{"compound": "monoclinic Ni₂GaS₃ (nickel gallium sulfide)", "space_group": "Cc", "method": "r²SCAN", "maximum magnetic moment on an individual atom [μ_B]": 1.03, "volume magnetization μ_0M [T]": 0.00, "abs(P(E_F)) [%]": 0.00, "energy by which FM order is favored over the best competing order [meV per magnetic atom]": -5}
{"compound": "tetragonal Ba₂VO₄ (barium vanadium oxide)", "space_group": "I4/mmm", "method": "r²SCAN", "net magnetic moment μ [μ_B/atom]": 0.00}
{"compound": "Y4As3", "space_group": "R-3m", "method": "r2SCAN+rVV10", "spin polarization of the current (negative for minority spin) [%]": 0.00, "rms electron velocity at the Fermi level [10⁵ m/s]": 3.66, "smallest unscreened plasma frequency for any polarisation direction [eV]": 1.09, "resistivity–MFP product [10⁻¹⁶ Ω m²]": 39.4, "ρλ along the best axis [10⁻¹⁶ Ω m²]": 28.8, "ρλ along the worst axis [10⁻¹⁶ Ω m²]": 149.1}
{"compound": "rhombohedral InSb₂Te₄", "space_group": "R3̄m", "method": "r2SCAN, from the Fermi surface", "directionally averaged Drude plasma energy [eV]": 2.54}
{"compound": "calcite-type TiBO₃", "system": "(101̄4) surface", "method": "r²SCAN", "surface energy γ [J/m^2]": 0.96}
{"compound": "SrWN3", "space_group": "P1", "method": "HSE06+D3", "net magnetic moment μ [μ_B/atom]": 0.00}
{"compound": "Ga2As2Te5", "space_group": "C2/m", "method": "r2SCAN+rVV10", "net magnetic moment μ [μ_B/atom]": 0.00}
{"compound": "tetragonal Cu₂AlBS₄", "space_group": "I4̄", "method": "HSE06", "calculated E_g [eV]": 3.00}